Computed values

GeO3SSi (P1)
functional: PBE+D3(BJ)
remark: doubtful: it includes the strain energy of another functional's geometry
ΔH_mix relative to GeSiO4 (I-4) and GeSiS4 (I-4): 36.83 meV/atom

GeSiS3O (P1)
functional: PBE+D3(BJ)
remark: doubtful: it includes the strain energy of another functional's geometry
ΔH_mix relative to GeSiO4 (I-4) and GeSiS4 (I-4): 47.90 meV/atom